Calculated properties

| Crystal | System | Functional | Remark | out-of-plane polar displacement of cations relative to anions in cation layer 1 [Å] | out-of-plane polar displacement of cations relative to anions in cation layer 2 [Å] | out-of-plane polar displacement of cations relative to anions in cation layer 3 [Å] | out-of-plane polar displacement of cations relative to anions in cation layer 4 [Å] | out-of-plane polar displacement of cations relative to anions in cation layer 5 [Å] | out-of-plane polar displacement of cations relative to anions in cation layer 6 [Å] |
|---|---|---|---|---|---|---|---|---|---|
| a shorted capacitor of tetragonal (P4mm) PbTiO3 (001) between VN(001) electrodes | 16 cation planes thick, ending in TiO2 below and PbO above, rock-salt VN strained to fit the film, abrupt single-domain model, polarized toward the top interface, planes counted from the interface that the polarization points away from | r²SCAN+rVV10 | not checked against measurements; the electrode is strained by up to 5.3% | 0.36 | 0.45 | 0.34 | 0.47 | 0.34 | 0.47 |
| (0001)-oriented wurtzite Al0.67Sc0.33N between shorted (111)-oriented platinum electrodes | 8 cation planes thick, ordered alloy with zigzag chains of the rarer cation, fcc Pt strained to fit the film, abrupt single-domain model, polarized from bottom to top, with one added N atom in the bottom electrode, one per 55 Å², neutral cell, planes counted from the interface that the polarization points away from | r²SCAN+rVV10 | not checked against measurements | 0.43 | 0.51 | 0.51 | 0.51 | 0.51 | 0.51 |
| shorted Hf0.5Zr0.5O2-based FeCAP (Pca21 phase, (111) orientation) with Ir(111) electrodes | 6 cation planes thick, ordered alloy, fcc Ir strained to fit the film, abrupt single-domain model, polarization counted from cubic fluorite, with 1/2 H added for each outermost cation at its top interface, polarized toward the top interface, planes counted from the interface that the polarization points away from | r²SCAN+rVV10 | not checked against measurements | 0.12 | 0.18 | 0.17 | 0.17 | 0.17 | 0.22 |